Calculated properties

[r2SCAN+rVV10] hydroxylated monoclinic ZrO2(-111), with 4.5 bridging OH per nm², F atom (bonded to Zr of the surface) of intact adsorbed ClF3, coverage 0.75 per nm² (remark: at best metastable, as a reacted form is lower): length of the F-Zr bond to the substrate = 2.15 Å, height z (z = 0 at the top heavy atom of the adsorbate-free surface) = 0.6 Å